Simulation summary

compound; symmetry; system; measured; theory; remark; result
InGa4AlP6; R3; -; -; MACE-MPA-0 (machine-learned potential); without LO-TO splitting; highest Γ-point phonon frequency 406 cm^-1
tetragonal hafnium oxide; -; at 4 gigapascals; HfO2 (phase not stated) at ambient pressure: density 10.2 g/cm³; PBE; -; "a 3.570 Å; cell length c 5.171 Å; theoretical density 10.61 g/cm^3; mean nearest-neighbor separation 2.062 Å; shortest bond length from Hf to its first coordination sphere 2.062 Å; maximum distance from Hf to its first-shell neighbors 2.062 Å"